DFT results

DFT-r2SCAN predicts that Au$_{5}$Zn in P2/m, monoclinic has a density of states within about 0.4 eV of the Fermi level of 0.270 states/eV per atom and a highest zone-centre vibration of the computed cell of 159.6 cm⁻¹.

DFT-PBEsol gives HfZr$_{2}$Al in P4/mmm, tetragonal a volume of 20.1 Å³ per atom.

DFT-PBEsol gives stannite Cu$_{2}$CdGeTe$_{4}$ (+1.6% [001] uniaxial strain, lateral dimensions fixed) (remark: without LO-TO splitting) a highest zone-center phonon frequency of 215 cm⁻¹.

MACE-MPA-0 (machine-learned potential) predicts that Pd2CuSn in I4/mmm (-1.5% biaxial strain in the (010) plane) has an energy relative to the unstrained cell of 3.816 meV/atom and a mean in-plane stress, positive in tension of -2.535 GPa.

DFT-r2SCAN predicts that Ti3MoSi2 in Fmm2 (+1% uniaxial strain along [010]) has a lattice constant a of 4.940 Å, a lattice constant b of 8.517 Å, a lattice constant c of 8.624 Å, a density of 5.413 g/cm³, a mean distance to the nearest neighbour of 2.554 Å and a shortest distance from Ti to its first shell of neighbours of 2.599 Å.

DFT-HSE06 predicts that Sn$_{5}$Si$_{3}$ in Amm2, orthorhombic has a formation energy of 0.15 eV per atom.

DFT-HSE06 gives SrIrFeB$_{2}$ in I$\bar{4}$m2, tetragonal a theoretical band gap of 0.00 eV.

PET-OMat-S (machine-learned potential) gives Ba$_{3}$Mn$_{2}$S$_{6}$ in I4/mmm, tetragonal (remark: without LO-TO splitting) a highest zone-center phonon frequency of 330 cm⁻¹.

DFT-HSE06 predicts that Li$_{2}$CaCl$_{2}$Br$_{2}$ in Cmmm, orthorhombic has a theoretical band gap of 6.00 eV.

DFT-PBEsol predicts that Ti$_{3}$RePd$_{2}$ in P4/mmm, tetragonal (remark: without LO-TO splitting) has a highest zone-center phonon frequency of 305 cm⁻¹.

DFT-r2SCAN predicts that Y$_{3}$PS$_{2}$ in P$\bar{3}$m1, trigonal has a density of states within about 0.2 eV of the Fermi level of 0.360 states/eV per atom, a Drude plasma energy (mean over directions) of 5.676 eV, a Drude plasma energy (in the basal plane) of 5.736 eV, a Drude plasma energy (along c) of 5.555 eV, a resistivity times mean free path, ρλ (mean over directions) of 13.42 10⁻¹⁶ Ω m² and a resistivity times mean free path, ρλ (in the basal plane) of 13.01 10⁻¹⁶ Ω m².

DFT-HSE06 gives Ti$_{8}$Ni$_{2}$AgPd in I4/mmm, tetragonal a volume of 15.5 Å³ per atom.

LC-ωPBE predicts that Cs$_{4}$Br$_{3}$I in Cmmm, orthorhombic (remark: without LO-TO splitting) has a highest zone-center phonon frequency of 77 cm⁻¹.

EAM (force field) predicts that Pd$_{3}$AgCu$_{2}$ in P$\bar{3}$m1, trigonal (+3.6% [11$\bar{2}$0]/[0001] shear strain) has an energy relative to the unstrained cell of 2.048 meV/atom and a shear stress of 1.271 GPa.

DFT-HSE06 gives SrCdH2O2F2 in Pm (on the lattice of CaCdH2O2F2) a theoretical smallest direct gap of 5.206 eV.

DFT-PBEsol gives CaMg$_{2}$Cd$_{2}$ in I4/mmm, tetragonal (with the lattice vectors of CaMg$_{2}$Zn$_{2}$) (remark: without LO-TO splitting) a highest zone-center phonon frequency of 298 cm⁻¹.